DFT results

Within DFT (r2SCAN), Fe5AlSi4 (Cmmm) is found to have a mass per unit volume of 6.73 g/cc, an energy relative to competing phases of 7 meV/atom, an E$_{coh}$ of 4.85 eV atom⁻¹ and a Fermi-level density of states of 0.16 per eV per atom.

Within DFT (r2SCAN), Rb$_{4}$Zr$_{6}$SbTe$_{11}$ (Pm, no. 6) is found to have an enthalpy of formation of -1.13 eV atom⁻¹.

MgPtBi (F$\bar{4}$3m, no. 216) was studied in DFT (r2SCAN), where its magnetic moment per atom equals 0.00 Bohr magnetons per atom.

The (1 0 0) face of VBO$_{4}$ (I$\bar{4}$, no. 82) was studied in band alignment in G0W0 (on r²SCAN's bands), where its IP (G0W0) equals 10.31 eV and its E$_{vac}$ − E$_{CBM}$ (G0W0, most stable face) equals 4.98 eV.

silicon (dopant: indium, concentration: 10^18 atoms/cm³, growth temperature: 900 °C) was studied in r²SCAN (remark: an upper limit), where its log10 of the number of compensating elementary charges per cm³ equals 12.

Within PBEsol, Si: the Si(001) surface with 1 Cl, 1 F and 2 H added, structure 100696 is found to have an E − E$_{initial}$ of -2.17 eV.

AgCu2I3 (Imm2) was studied in hybrid DFT (HSE06), where its calculated band gap equals 2.49 eV.

LaPdGa2 (Cmcm) was studied in DFT (r2SCAN), where its calculated band gap equals 0.00 eV.

Within DFT (PBE), the (1 1 0) face of Y$_{2}$Os (I4/mcm, no. 140) is found to have a surface energy σ of 1.13 J/m².

Within DFT (r2SCAN), Ir$_{6}$Sn$_{4}$GeB$_{2}$ (Amm2, no. 38) is found to have a mean atomic volume of 16.1 Å^3/atom.

Pt6Sn2P (I4/mmm) was studied in DFT (r2SCAN), where its mass per unit volume equals 15.62 g/cc, its energy relative to competing phases equals 66 meV/atom, its E$_{coh}$ equals 5.29 eV atom⁻¹ and its Fermi-level density of states equals 0.24 per eV per atom.

Within r²SCAN+rVV10, Cs2CdBr6 (P2/m) is found to have a mean atomic volume of 38.3 Å^3/atom.